Computed values

[GGA-PBEsol] ordered BeSe0.5Te0.5 [I-42d, no. 122], iodine at the selenium position (I_Se), sublattice concentration 1/16 (remark: doubtful): energy of substitution = 2.38 eV
[DFT-LDA] K2PbZrSe4 [P2/m, no. 10], strontium at the potassium position (Sr_K) (site 1 of 2), sublattice concentration 1/8 (remark: doubtful: it includes the strain energy of another functional's geometry): energy of substitution = -0.76 eV
[GGA-PBEsol] RbF2 [I4/mmm, no. 139], oxygen at the fluorine position (O_F), sublattice concentration 1/16: energy of substitution = 1.54 eV
[HSE06 hybrid DFT] ScTiNi [P-62m], Mg substituting for Sc, 1 in 9 (remark: doubtful: it includes the strain energy of another functional's geometry): energy of substitution = 0.81 eV
[HSE06 hybrid DFT] In2Al3BAs6 [Cm], Ga substituting for In (site 2 of 2), 1 in 6 (remark: doubtful: it includes the strain energy of another functional's geometry): energy of substitution = -0.42 eV
[MS-PBEl] TaNb2VN4 [P-6m2, no. 187], titanium at the vanadium position (Ti_V), sublattice concentration 1/4 (remark: doubtful: it includes the strain energy of another functional's geometry): energy of substitution = -0.87 eV
[GGA-PBEsol] KLaFe2O6 [P4/mmm, no. 123], zinc at the iron position (Zn_Fe), sublattice concentration 1/8: energy of substitution = 0.93 eV
[GGA-PBEsol] Sc3GeS2 [P-3m1, no. 164], bismuth at the germanium position (Bi_Ge), sublattice concentration 1/4: energy of substitution = 0.72 eV
[SevenNet-0+D3(BJ) (machine-learned potential)] Ba2RuInO6 [Fm-3m, no. 225], chlorine at the oxygen position (Cl_O), sublattice concentration 1/18 (remark: not the ground state): energy of substitution = 1.12 eV
[SCAN+rVV10] geikielite (magnesium titanate), lutetium at the magnesium position (Lu_Mg), sublattice concentration 1/8 (remark: doubtful: it includes the strain energy of another functional's geometry): energy of substitution = -0.61 eV
[r2SCAN+rVV10] PdSnSe3 [C2/m, no. 12], gallium at the palladium position (Ga_Pd), sublattice concentration 1/6: energy of substitution = 0.22 eV
[r2SCAN+rVV10] BaCuSn [P6_3/mmc, no. 194], nickel at the copper position (Ni_Cu), sublattice concentration 1/8: energy of substitution = 0.34 eV
[PET-OMAD-S (machine-learned potential)] Mg2Sc2Ir4B [I4/mmm, no. 139], cadmium at the magnesium position (Cd_Mg), sublattice concentration 1/8: energy of substitution = 0.79 eV
[r2SCAN meta-GGA] delta′-dititanium nitride, cadmium at the titanium position (Cd_Ti), sublattice concentration 1/20: energy of substitution = 3.60 eV
[r2SCAN+SOC] TaNb2WCo8 [P3m1, no. 156], zirconium at the niobium position (Zr_Nb) (next to 12 Co, 1 Nb and 3 W), sublattice concentration 1/6 (remark: doubtful: it includes the strain energy of another functional's geometry): energy of substitution = -0.12 eV
[r2SCAN+rVV10] B1 magnesium oxide, arsenic at the magnesium position (As_Mg), sublattice concentration 1/27: energy of substitution = 9.03 eV